Computed values

Compound, Symmetry, Functional, Result
Cd2SeO, Cm, DFT (r2SCAN), shear modulus (Hill average) 11.99 GPa; Young's modulus (Hill average) 33.74 GPa; highest zone-centre vibration of the computed cell 426.1 cm⁻¹; Poisson's ratio (Hill average) 0.407; longitudinal speed of sound in a polycrystal 3.467 km/s; transverse speed of sound in a polycrystal 1.375 km/s
Cu2AuSbSe4, #121, PET-OMat-S (machine-learned potential), shear modulus (Hill average) 16.86 GPa; Young's modulus (Hill average) 46.17 GPa; elastic constant C11 73.33 GPa; elastic constant C12 51.91 GPa; elastic constant C13 52.08 GPa; elastic constant C33 70.45 GPa
BeMgZn2S4, #111, PET-OMat-S+D3(BJ) (machine-learned potential), shear modulus (Hill average) 33.11 GPa; Young's modulus (Hill average) 86.76 GPa; highest zone-centre vibration of the computed cell 510.0 cm⁻¹; energy of mixing from BeZn3S4 and BeMg3S4 in the P-43m structure 7.407 meV/atom; Poisson's ratio (Hill average) 0.310; longitudinal speed of sound in a polycrystal 6.072 km/s
AlInNb2O8, P2, SevenNet-l3i5+D3(BJ) (machine-learned potential), shear modulus (Hill average) 61.06 GPa; Young's modulus (Hill average) 165.1 GPa; highest zone-centre vibration of the computed cell 800.1 cm⁻¹; energy of mixing from InNbO4 and AlNbO4 in the P2/c structure 28.21 meV/atom; Poisson's ratio (Hill average) 0.352; longitudinal speed of sound in a polycrystal 6.935 km/s
ScInWO6, P-31c, DFT (PBEsol), shear modulus (Hill average) 75.88 GPa; Young's modulus (Hill average) 197.4 GPa; elastic constant C11 315.8 GPa; elastic constant C12 147.0 GPa; elastic constant C13 108.2 GPa
MgHfIrGa, F-43m, DFT-LDA, shear modulus (Hill average) 56.31 GPa; Young's modulus (Hill average) 152.2 GPa; elastic constant C11 192.4 GPa; elastic constant C12 159.9 GPa; elastic constant C44 120.5 GPa
MoGeAs, #129, MACE-MPA-0 (machine-learned potential), shear modulus (Hill average) 61.65 GPa; Young's modulus (Hill average) 167.5 GPa; elastic constant C11 251.4 GPa; elastic constant C12 220.6 GPa; elastic constant C13 128.0 GPa; elastic constant C33 324.9 GPa
ZrPd2Cd, #225, PET-OMAD-S (machine-learned potential), shear modulus (Hill average) 37.37 GPa; Young's modulus (Hill average) 103.2 GPa; elastic constant C11 163.1 GPa; elastic constant C12 135.8 GPa; elastic constant C44 71.27 GPa; Poisson's ratio (Hill average) 0.381
Y2Ga, #139, MACE-MPA-0 (machine-learned potential), shear modulus (Hill average) 25.33 GPa; Young's modulus (Hill average) 65.65 GPa; elastic constant C11 83.20 GPa; elastic constant C12 21.53 GPa; elastic constant C13 50.12 GPa; elastic constant C33 85.84 GPa
ScSbSe3, #11, PET-OMat-S (machine-learned potential), shear modulus (Hill average) 13.18 GPa; Young's modulus (Hill average) 33.25 GPa; highest zone-centre vibration of the computed cell 262.8 cm⁻¹; Poisson's ratio (Hill average) 0.262; longitudinal speed of sound in a polycrystal 2.942 km/s; transverse speed of sound in a polycrystal 1.671 km/s
LaYSc2Sb2, #74, SevenNet-l3i5 (machine-learned potential), shear modulus (Hill average) 25.05 GPa; Young's modulus (Hill average) 66.72 GPa; highest zone-centre vibration of the computed cell 224.1 cm⁻¹; energy of mixing from YScSb and LaScSb in the P4/nmm structure 11.62 meV/atom; Poisson's ratio (Hill average) 0.331; longitudinal speed of sound in a polycrystal 4.188 km/s
Bi2Se2Te, Immm, DFT (PBEsol), shear modulus (Hill average) 13.47 GPa; Young's modulus (Hill average) 33.99 GPa; Poisson's ratio (Hill average) 0.261; longitudinal speed of sound in a polycrystal 2.440 km/s; transverse speed of sound in a polycrystal 1.387 km/s